Computed values

According to GGA-PBEsol, Nb2W6Mo3 [C2/m] has a lowest optical phonon at the zone centre (negative if imaginary) of 65.25 cm⁻¹.
At the PET-OMat-S (machine-learned potential) level, Hf3Co2Cu [P4/mmm] shows a lowest optical phonon at the zone centre (negative if imaginary) of 51.19 cm⁻¹.
At the GGA-PBEsol level, Sc3CAs [Cmcm] shows a lowest optical phonon at the zone centre (negative if imaginary) of 123.1 cm⁻¹.
According to GGA-PBEsol, Hf5ZrRu6 [Cmmm] has a lowest optical phonon at the zone centre (negative if imaginary) of 92.18 cm⁻¹.
According to PET-OMAD-S (machine-learned potential), Sc6Zn5Si [Cmmm] has a lowest optical phonon at the zone centre (negative if imaginary) of 59.87 cm⁻¹.
At the GGA-PBEsol level, In4GaP4As [Imm2] shows a lowest optical phonon at the zone centre (negative if imaginary) of 45.75 cm⁻¹.
According to PET-MAD-S 1.6 (machine-learned potential), Sc2BiSe [R-3m] has a lowest optical phonon at the zone centre (negative if imaginary) of 113.0 cm⁻¹.
At the GGA-PBEsol level, TaNbMoMn [F-43m] shows a lowest optical phonon at the zone centre (negative if imaginary) of 192.6 cm⁻¹.
According to MACE-MPA-0 (machine-learned potential), Fe6Ga [R-3m] has a lowest optical phonon at the zone centre (negative if imaginary) of 143.3 cm⁻¹.
According to EAM (force field), Mg2CuAl [P63/mmc] has a lowest optical phonon at the zone centre (negative if imaginary) of 32.21 cm⁻¹.
At the GGA-PBEsol level, BaSr2CrF8 [P-1] shows a lowest optical phonon at the zone centre (negative if imaginary) of 76.21 cm⁻¹.
According to GGA-PBEsol, Ni3Au2CuSn6 [P-31m] has a lowest optical phonon at the zone centre (negative if imaginary) of 48.96 cm⁻¹.
According to PET-OMat-S (machine-learned potential), NbFeIrAl [F-43m] has a lowest optical phonon at the zone centre (negative if imaginary) of 171.2 cm⁻¹.
At the PET-OMat-S (machine-learned potential) level, Ti4TaMn [C2/m] shows a lowest optical phonon at the zone centre (negative if imaginary) of 97.04 cm⁻¹.
At the SevenNet-l3i5 (machine-learned potential) level, Nb6NiCu [I4/mmm] (remark: doubtful: it relaxed to a cell whose proportions differ from the given one's by over 8%) shows a lowest optical phonon at the zone centre (negative if imaginary) of -48.85 cm⁻¹.
At the GGA-PBEsol level, In3Al2N4As [R3m] shows a lowest optical phonon at the zone centre (negative if imaginary) of 43.26 cm⁻¹.
At the EAM (force field) level, CoPd2Ni5 [Immm] shows a lowest optical phonon at the zone centre (negative if imaginary) of 69.83 cm⁻¹.
At the GGA-PBEsol level, Ir4RhAl5 [P4/mmm] shows a lowest optical phonon at the zone centre (negative if imaginary) of 64.66 cm⁻¹.
At the GGA-PBEsol level, Al5PSb4 [I-4] shows a lowest optical phonon at the zone centre (negative if imaginary) of 80.04 cm⁻¹.
At the PET-OMat-S (machine-learned potential) level, Ru3RhCo3 [R3m] shows a lowest optical phonon at the zone centre (negative if imaginary) of 65.81 cm⁻¹.
At the GGA-PBEsol level, Ti6GaC [R-3] shows a lowest optical phonon at the zone centre (negative if imaginary) of 103.5 cm⁻¹.
At the GGA-PBEsol level, MgYPt2 [Fm-3m] shows a lowest optical phonon at the zone centre (negative if imaginary) of 70.72 cm⁻¹.
At the rVV10 level, SnWMoS6 [Cm] shows a lowest optical phonon at the zone centre (negative if imaginary) of 37.94 cm⁻¹.
At the PET-MAD-S 1.6 (machine-learned potential) level, HfTiPd4Al2 [P-6m2] shows a lowest optical phonon at the zone centre (negative if imaginary) of 71.13 cm⁻¹.